DFT results

At the r²SCAN level, Cs3Li2I5 in Imm2 shows a static dielectric constant of 7.
At the r²SCAN+D3(BJ) level, RbNaZnO2 in C2/c, #15 shows a static dielectric constant of 10.
At the PBEsol level, K2ThSnS4 in P2/m, #10 shows a static dielectric constant of 22.
According to r²SCAN+D3(BJ), NaAgF2 in P21/m, #11 has a static dielectric constant of 9.